Simulation summary

Crystal, Symmetry, Method, Formation energy from the elements [eV atom⁻¹]
Al2In2SnO8, No. 12, SevenNet-l3i5 (machine-learned potential), -2.13
Ti3CuN2, No. 194, r²SCAN, -1.31
ordered AgIn0.5Ga0.5, No. 123, SG4, 0.00
WMoIrCu, No. 47, HSE06, 0.14